Calculated properties

We ran PBEsol with a finer k-mesh on r2SCAN+rVV10 geometries on a short-circuited capacitor of tetragonal P4mm KNbO₃(001) with TiC(001) electrodes (16 cation planes thick, ending in NbO2 below and KO above, rock-salt TiC strained to fit the film, abrupt single-domain model) (remark: not checked against measurements; the electrode is strained by up to 8.1%) and found that its energy per unit area for upward polarization relative to downward is -0.09 J m-2.